| Compound | Symmetry | Case | Functional | Remark | Highest-frequency Γ mode without LO–TO splitting [cm^-1] |
|---|---|---|---|---|---|
| trigonal In3TeIS | P3m1 | - | SevenNet-l3i5 (machine-learned potential) | without LO-TO splitting | 155 |
| tetragonal IrRhPt4Al6 | I4/mmm | - | PET-OMat-S (machine-learned potential) | without LO-TO splitting | 353 |
| ThSF2 | Pmmn | - | HSE06 | without LO-TO splitting | 419 |
| triclinic ordered Cs0.5K0.5SbS0.5Se1.5 | P1 | -2.25% biaxial strain in the (001) plane | r2SCAN | without LO-TO splitting | 321 |
| hexagonal Ta2Sn | P6_3/mmc | - | HSE06 | without LO-TO splitting | 223 |
| hexagonal FeGeN2 | P6_3/mmc | - | r2SCAN | without LO-TO splitting | 738 |
| GaPSe4 | P-42c | at 1.5 GPa | rVV10 | without LO-TO splitting | 413 |
| tetragonal CuAuZnSnSe4 | I-4 | - | r2SCAN | without LO-TO splitting | 215 |
| rhombohedral calcium thioaluminate (CaAl2S4) | R-3m | +3% shear strain between [1-100] and [0001] | PBEsol+D3(BJ) | without LO-TO splitting | 596 |
| CrB-type YSi | Cmcm | - | PET-MAD-S 1.6 (machine-learned potential) | without LO-TO splitting | 335 |
| Si3GeO8 | R-3 | - | PBEsol | without LO-TO splitting | 809 |
| cubic HfTaNbIr | F-43m | - | PBEsol | without LO-TO splitting | 209 |
| rhombohedral ordered Cd0.2Zn0.8Se0.4Te0.6 | R3m | +2% uniaxial strain along [1-100], other dimensions held | PBEsol | without LO-TO splitting | 218 |
| cubic NaLaOsH6 | F-43m | - | PET-MAD-S 1.6 (machine-learned potential) | without LO-TO splitting | 1980 |
| Ge2Si7C | R3m | - | PBEsol | without LO-TO splitting | 734 |
| monoclinic molybdenum diarsenide (MoAs2) | C2/m | - | PBEsol | without LO-TO splitting | 307 |
| A15 V3Ga | Pm-3n | +3% biaxial strain in the (001) plane, other dimensions held | PET-MAD-S 1.6 (machine-learned potential) | without LO-TO splitting | 234 |
| tetragonal Mn4C5 | I4/m | - | MACE-MPA-0 (machine-learned potential) | without LO-TO splitting | 441 |
| hexagonal AuZn5 | P-62m | at 10 GPa | r2SCAN | without LO-TO splitting | 241 |
| tetragonal ordered Au2AgZn0.5Cd0.5 | I4/mmm | +1% uniaxial strain along [110] | r2SCAN | without LO-TO splitting | 157 |
| rhombohedral ordered Cd0.5Mg0.5S0.5Se0.5 | R3m | +0.75% biaxial strain in the (0001) plane | r2SCAN | without LO-TO splitting | 362 |
| hexagonal sodium yttrium oxide (NaYO2) | P6_3/mmc | +1% uniaxial strain along [11-20] | PBEsol | without LO-TO splitting | 515 |
| cubic ordered Mg0.5Cd0.5Cu | Fm-3m | - | LDA | without LO-TO splitting | 265 |
| RuPt5 | Cmmm | on the lattice of RuIr5 | r2SCAN | without LO-TO splitting | 229 |
| MgZn2F6 | P-31m | at 8 GPa | PBEsol | without LO-TO splitting | 518 |
| tetragonal Ga2NAs | P-4m2 | - | r2SCAN | without LO-TO splitting | 519 |
| MgSnO3 | R3c | - | PBEsol | without LO-TO splitting | 667 |
| K2ScSbTe3S | Pm | +2.4% uniaxial strain along [001], other dimensions held | PBEsol | without LO-TO splitting | 242 |
| epsilon-bismuth oxide | - | - | r2SCAN | without LO-TO splitting | 612 |
| cubic Sn6SiO8 | F-43m | +2.25% shear strain between [110] and [001] | PBEsol | without LO-TO splitting | 828 |
| ScTaC2 | R3m | - | PBEsol | without LO-TO splitting | 676 |
| tetragonal MgTiGa2 | P4/mmm | - | PBEsol | without LO-TO splitting | 325 |